Calculated properties

| Crystal | Space group | Case | Theory | Remark | Result |
|---|---|---|---|---|---|
| S-substituted Ge (Fd-3m, dopant site fraction 3.12%, dopant density 1.4×10²¹ cm⁻³) | - | periodic dopants in charge state q = 0, undoped lattice parameters from r2SCAN, w/o SOC, CB edge taken as Ec(L) | LAK on r2SCAN geometries | not checked against measurements; its carriers are neither clearly free nor bound | conduction band energy at the Γ point with respect to the CBM in the pristine host 0.032 eV; Ec(0.81 ΓX) − E_CBM in the undoped host 0.301 eV |
| amorphous 4:1:1 indium-gallium-zinc oxide | - | O atom (bonded to 3 In and 1 Zn; 3.79 Å from the defect) at an O vacancy with one H 3.6 Å away (charge -1; as H on metal; the missing O was bonded to 2 In, 1 Ga and 1 Zn; the metals nearest to the vacant site are Zn at 1.8 Å, In at 1.8 Å, Zn at 2.5 Å, In at 2.7 Å and In at 3.5 Å) | r²SCAN | such values missed their lab check; a learned potential made the glass; it may ionize in a larger cell; metals trap two of the electrons, and in HSE06 such forms are almost never as stable as charge +1; the sign means little, as η is near 1 | ¹⁷O quadrupolar coupling constant C_Q 2.85 MHz; η (EFG) 0.93 |
| ordered Ga0.5Al0.5Sb | P-4m2 | iridium atom occupying a gallium lattice site, chemically ordered alloy | HSE06 | a lower state may be missing | most positive thermodynamically stable charge state 1 e |
| Rh(acac)(cod) adsorbed on Rh(111) precovered with 11.4 Al per nm² | - | 1.57 nm² cell, acac: acetylacetonate, cod: 1,5-cyclooctadiene | r2SCAN+rVV10//rev-vdW-DF2 | the same calculation in rev-vdW-DF2 missed its lab check on clean surfaces; a bond is so stretched that an adsorbate may be little more than its pieces; the layer has a lower arrangement that the search missed; the search may have missed a lower arrangement of the layer; the slab's lower magnetic state isn't used; it binds differently on the clean surface | coverage-induced change in adsorption energy from the clean surface (positive if weaker) -1.17 eV |
| tin | I41/amd | A5-type structure, uniaxial tensile stress along [110], all other stress components zero | r²SCAN | - | spacing of the Sn-Sn neighbours stretched most by the load at 12.5% strain in tension 3.171 angstrom; spacing of the Sn-Sn neighbours stretched most by the load at 15% strain in tension 3.186 angstrom |
| B1 magnesium oxide | - | silver atom occupying a magnesium lattice site, charge 0, spin 1/2, about D4h symmetry, nucleus: O with 5 Mg at 2.09 to 2.13 Å and 1 Ag at 2.14 Å, 2.14 Å from the atom with the most spin, mean of 2 alike | r2SCAN on HSE06 geometries | in a test radical the isotropic part was over 25% off the all-electron value | a_iso(¹⁷O) -62.0 MHz; uniaxial hyperfine constant b of the oxygen-17 nucleus (A∥ = a + 2b) -26.8 MHz |
| amorphous Ga-Zn mixed oxide with a molar Ga-to-Zn ratio of 2:1 | - | Ga atom (bonded to 4 O; 3.67 Å from the defect) at an O vacancy holding two H (charge +2; as one H on metal and a hydroxyl; the missing O was bonded to 2 Ga and 1 Zn; nearest metals Ga at 1.8 Å, Ga at 1.9 Å, Zn at 3.2 Å, Ga at 3.4 Å and Ga at 3.5 Å) | r²SCAN | not checked against measurements; a learned potential made the glass; without the cell's charged background, about 0.2 eV higher per unit of positive charge; with the core hole its sign may differ | initial-state ΔBE(Ga 1s) vs. the Ga mean in the defect-free film 0.17 eV; Ga 1s binding energy shift in the initial-state approximation, relative to the same atom without the defect 0.22 eV |
| quartz (silica) | P3221 | gallium atom occupying a silicon lattice site next to a carbon atom occupying an oxygen lattice site, global-minimum configuration found for each charge state | HSE06 | the supercell may bias an open shell's anisotropy; not checked against measurements | lowest principal elastic dipole moment at charge -1 and EF = Ev (positive sign: defect expands the lattice) 0.7 eV; middle of the three eigenvalues of the elastic dipole P, charge state q = -1, Fermi level pinned at the VBM, P > 0 for expansion 3.5 eV; P1 in the -1 charge state for EF = Ev (elastic dipole principal values ordered P1 ≥ P2 ≥ P3, positive for dilatation of the crystal) 9.2 eV |
| amorphous In-Zn mixed oxide with a molar In-to-Zn ratio of 1:1 | - | O atom (neighbours Zn at 1.95 Å (which has 4 O), Zn at 1.96 Å (4 O), In at 2.10 Å (3 O), In at 2.51 Å (5 O); 2.86 Å from the defect) at an O vacancy (charge 0; the missing O was bonded to 1 In and 2 Zn; nearest metals In at 1.2 Å, Zn at 1.8 Å, Zn at 1.8 Å, In at 3.4 Å and Zn at 3.5 Å), broadened by 1 eV, energy scale aligned to the experimental peak of ZnO | r2SCAN with a full core hole | not checked against measurements; a learned potential made the glass | O K-edge absorption cross section at the 1st of 5 peaks 1.05 Mb; σ_peak (O K-edge, 2nd of 5 peaks) 0.77 Mb; peak absorption cross section σ_peak at the oxygen K edge (3rd peak out of 5) 0.75 Mb; maximum cross-section of the 4th of 5 peaks in the O K-edge absorption spectrum 0.45 Mb; maximum cross-section of the 5th of 5 peaks in the O K-edge absorption spectrum 0.44 Mb |
| a 4-atom W cluster on hydroxylated monoclinic HfO2(-111), with 2.3 terminal OH and 2.3 bridging OH per nm² | - | lowest form found, unreacted with the surface | r2SCAN+rVV10 | this method missed its lab check; rests on an intact structure that is metastable against reacting with the surface | average adatom–adatom binding energy per atom of the cluster, isolated-adatom reference (positive = attractive) 2.48 eV; ΔE for detaching one adatom to infinite separation on the surface 3.87 eV; energy per atom above the bulk-metal reference 3.50 eV; average binding energy per atom of the supported cluster, free-atom reference (positive = bound) 4.86 eV; E_2 + E_2 − EN (adsorbed clusters, N the total number of atoms) 4.66 eV |
| (Sr, Nb) co-doped monoclinic HfO2 (P21/c) with 3.12% Sr and 6.25% Nb on the cation sites | - | 0 GPa, Hf29Nb2SrO64 quasirandom supercell, single configuration | r2SCAN+rVV10 | - | monoclinic angle 99.1 degrees; volume/cation 34.37 Å3 |
| zinc-blende ZnSe | - | tin atom occupying a zinc lattice site, total spin moment of 0 μB in the +2 charge state and 1 μB in the +1 charge state | DD-r2SCAN | such barriers missed their lab check, and real ones can be far lower | nonradiative electron capture barrier in the Marcus approximation, charge state +2 before capture 0.37 eV; classical hole-capture energy barrier from the crossing of the configuration-coordinate curves, initial charge +1 0.41 eV; activation barrier for capture of a hole at charge +1, Marcus model 0.28 eV |
| amorphous Ga2O3 | - | Ga atom (bonded to 5 O at 1.82 to 2.10 Å), defect-free, quenched sample 8 | HSE06 on r2SCAN geometries | such values missed their lab check; a learned potential made the glass | nuclear quadrupole coupling constant C_Q of ⁷¹Ga -15.7 MHz |
| partially Br-substituted Ge(111):H (one H per top Ge atom, 0.8 H nm⁻² exchanged for Br) | - | periodic surface cell, 1.25 nm² in area | r2SCAN+rVV10 | this method missed its lab check on level shifts | valence band maximum of the slab's upper half relative to vacuum -4.83 eV; vacuum-referenced CBM projected on the upper half of the slab -4.03 eV |
| gaseous ZnCl2 | - | name: zinc dichloride | binary-encounter-Bethe (BEB) theory on G0W0 levels//ωB97X-D3(BJ) | not checked against measurements | Maxwellian electron-impact ionization rate coefficient at Te = 2 eV 1.5e-16 m³/s; Maxwellian electron-impact ionization rate coefficient at Te = 3 eV 1.5e-15 m³/s; Maxwellian electron-impact ionization rate coefficient at Te = 5 eV 1.1e-14 m³/s; Maxwellian electron-impact ionization rate coefficient at Te = 10 eV 6.3e-14 m³/s |
| O-covered Ir(111) at a coverage of 7.9 O atoms/nm², starting from the clean surface | - | periodic surface cell, 0.76 nm² in area | rev-vdW-DF2//r2SCAN+rVV10 | r2SCAN+rVV10 missed its lab check on level shifts | E_vac − EF 6.15 eV; work-function difference, modified minus unmodified surface 0.38 eV |